Formula & Space group & Functional & Remark & Highest zone-center phonon frequency [cm-1] \\
\hline
Na$_2$TiCl$_6$ & Fm-3m & GGA-PBEsol & without LO-TO splitting & 340 \\